Simulation summary

InGa3PSb3 [P1, triclinic] | PET-OMAD-S (machine-learned potential) | min. optical phonon freq. at Γ (imag. as negative): 35.50 cm^-1
V2SnO6 (vanadium tin oxide) [P-31m, trigonal] | GGA-PBEsol | min. optical phonon freq. at Γ (imag. as negative): -219.5 cm^-1
Ti5Co6Zn [Immm] | PET-OMat-S (machine-learned potential) | min. optical phonon freq. at Γ (imag. as negative): 114.6 cm^-1
Hf2ZrN (hafnium zirconium nitride) [Pnna, orthorhombic] | PET-MAD-S 1.6 (machine-learned potential) | min. optical phonon freq. at Γ (imag. as negative): 61.55 cm^-1